First-principles data

amorphous In-Ga-Zn oxide (In:Ga:Zn = 2:1:3), Ga atom (bonded to 4 O at 1.86 to 1.88 Å), defect-free, quenched sample 6
functional: LAK on r2SCAN geometries
remark: such values missed their lab check; a learned potential made the glass
⁷¹Ga C_Q: 10.0 MHz